Q: What does DFT-PBE give for Ba2TiSnO6 (P4/mmm, No. 123) (-1.2% uniaxial strain parallel to [001])?
A: The E(ε) − E(0) is 1.523 meV per atom and the uniaxial normal stress (compression negative) is -2.820 GPa.

Task: estimate the SevenNet-0 (machine-learned potential) result for ordered Cd0.25Zn0.75S0.75Se0.25 (R3m, No. 160) ((0001) in-plane biaxial strain of +2%).
Answer: E(ε) − E(0) 6.307 meV per atom and average in-plane stress (σxx + σyy)/2 (tensile > 0) 2.193 GPa

Task: estimate the vdW-DF-C09 result for SnMoS4 (P-6m2, No. 187) ((0001) in-plane biaxial strain of -2.4%).
Answer: E(ε) − E(0) 17.92 meV per atom and average in-plane stress (σxx + σyy)/2 (tensile > 0) -6.247 GPa

Q: What does SevenNet-0 (machine-learned potential) give for CaZnFe4O8 (R3m, No. 160) (uniaxially strained by -4.5% along [1-100], zero transverse strain)?
A: The E(ε) − E(0) is 16.37 meV per atom and the uniaxial normal stress (compression negative) is -9.868 GPa.

Q: What does PBE+D3 give for cubic K2SiF6 (+1.6% uniaxial strain parallel to [001])?
A: The E(ε) − E(0) is -0.144 meV per atom and the uniaxial normal stress (compression negative) is 0.368 GPa.

Task: estimate the GFN1-xTB (tight binding) result for ordered Ge0.75Si0.25 (P-6m2, No. 187) (-2% uniaxial strain parallel to [0001]).
Answer: E(ε) − E(0) 3.745 meV per atom and uniaxial normal stress (compression negative) -2.489 GPa

Task: estimate the rev-vdW-DF2 result for ZrO2 (P42/nmc) (-0.5% biaxial strain in the (001) plane) (remark: doubtful: the cell isn't fully relaxed).
Answer: E(ε) − E(0) 1.067 meV per atom and average in-plane stress (σxx + σyy)/2 (tensile > 0) -2.855 GPa

Task: estimate the PBE+D3(BJ) result for HgMg2SeTe2 (P3m1) (+2.4% biaxial strain in the (0001) plane).
Answer: E(ε) − E(0) 7.606 meV per atom and average in-plane stress (σxx + σyy)/2 (tensile > 0) 1.587 GPa

Task: estimate the LAK result for PbSn4Se5 (I4/mmm, No. 139) (under biaxial strain of +1.6% in the (001) plane, other dimensions fixed).
Answer: E(ε) − E(0) 5.178 meV per atom and average in-plane stress (σxx + σyy)/2 (tensile > 0) 1.639 GPa

Q: What does DFT (r2SCAN) give for Be2ZnF6 (C222, No. 21) (under biaxial strain of +2.4% in the (001) plane, other dimensions fixed)?
A: The E(ε) − E(0) is 3.305 meV per atom and the average in-plane stress (σxx + σyy)/2 (tensile > 0) is 2.115 GPa.

Task: estimate the SevenNet-l3i5 (machine-learned potential) result for ZrMoSi4 (P2, No. 3) (-0.8% uniaxial strain parallel to [001]).
Answer: E(ε) − E(0) 0.443 meV per atom and uniaxial normal stress (compression negative) -1.206 GPa

Q: What does DFT-PBE give for ordered Cd0.5Zn0.5O (R3m, No. 160) ((11-20) in-plane biaxial strain of -0.5%)?
A: The E(ε) − E(0) is 0.416 meV per atom and the average in-plane stress (σxx + σyy)/2 (tensile > 0) is -0.770 GPa.